Computed values

PBE0-D3(BJ)//ωB97X-D3(BJ) predicts that IrClBr2⁻ formation by electron attachment to gas-phase IrCl2Br2 with loss of a neutral chlorine atom (remark: not checked against measurements; a ground state's spin is unsure) has a thermochemical threshold energy at 0 K of -0.96 eV. PBE0-D3(BJ)//ωB97X-D3(BJ) predicts that the gas-phase dissociative electron attachment e⁻ + ZnMe(SiCl3) → Zn(SiCl3) + CH3⁻ (remark: not checked against measurements) has a thermochemical threshold energy at 0 K of 2.99 eV. HSE06 hybrid DFT gives Sb at the Al position in wurtzite AlN (space group P6_3mc, #186) (neutral) a distance from Sb to N (the 3 nearest N) of 2.06 Å, a stretching force constant between Sb and N (the 3 nearest N) of 12.7 eV/Å², a distance from Sb to N (the 4th nearest N) of 2.67 Å and a stretching force constant between Sb and N (the 4th nearest N) of 0.6 eV/Å². r2SCAN meta-GGA gives Sc-doped wurtzite AlN with Sc on 41.7% of cation sites ((0001) film at -1% biaxial strain, one quasi-random Al28Sc20N48 cell, single domain) (remark: not checked against measurements) an elastic constant C11 of 304 GPa, an elastic constant C12 of 152 GPa, an elastic constant C13 of 137 GPa, an elastic constant C33 of 204 GPa and an elastic constant C44 of 93 GPa.